Compound & Method & Remark & Result \\
\hline
cubic Li(110)/tetragonal Hf$_2$Si(211) stack & r²SCAN+rVV10 & - & work of separation 1.88 J/m²; shortest distance across 2.54 Å; contact potential -1.00 eV \\
P4/nmm LaOCl(001) on P4/nmm BaHfN2(001) & r²SCAN+rVV10 & - & work of separation 0.457 J/m²; shortest distance across 3.16 Å; interface dipole 0.777 eV \\
F-43m ZnS(110) on P21/m HfSe3(001) & r²SCAN+rVV10 & - & work of separation 0.331 J/m²; shortest distance across 3.07 Å; interface dipole 0.729 eV \\
P2/c LuTaO4(010) on C2/c LuNbO4(010) & r²SCAN+rVV10 & - & work of separation 2.21 J/m²; shortest distance across 2.27 Å; interface dipole 0.0608 eV \\
cubic SrTiO$_3$(100)/TiO$_2$(112) [I4$_1$/amd] stack & r²SCAN+rVV10 & - & work of separation 0.934 J/m²; shortest distance across 2.12 Å; interface dipole 0.446 eV \\
tetragonal ZnF$_2$(100)/trigonal HfS$_2$(0001) stack & r²SCAN+rVV10 & - & work of separation 0.242 J/m²; shortest distance across 3.00 Å; interface dipole 0.271 eV \\
cubic PbSe(100)/cubic PbS(100) stack & r²SCAN+rVV10 & - & work of separation 0.762 J/m²; shortest distance across 3.01 Å; interface dipole -0.0772 eV \\
cubic RbCl(100)/orthorhombic Rb$_2$ZnCl$_4$(001) stack & r²SCAN+rVV10 & - & work of separation 0.218 J/m²; shortest distance across 3.17 Å; interface dipole -0.0757 eV \\
Rh(001) on SiO2(0001) (quartz structure) & r²SCAN+rVV10 & this method failed a lab check: a work of adhesion's change between two substrates & work of separation 0.380 J/m²; work of adhesion (at most twice the metal's surface energy) 0.381 J/m²; contact angle 151 degrees \\
hexagonal Lu(0001)/cubic MgAu(111) stack & r²SCAN+rVV10 & - & work of separation 2.96 J/m²; shortest distance across 2.69 Å; contact potential -0.736 eV \\
orthorhombic CaSO$_4$(010)/monoclinic LaVO$_4$(001) stack & r²SCAN+rVV10 & - & work of separation 0.819 J/m²; shortest distance across 2.31 Å; interface dipole -0.271 eV \\
hexagonal V$_2$AlC(0001)/trigonal Ag$_2$BaS$_2$(0001) stack & r²SCAN+rVV10 & this method failed a lab check: work of separation & work of separation 2.13 J/m² \\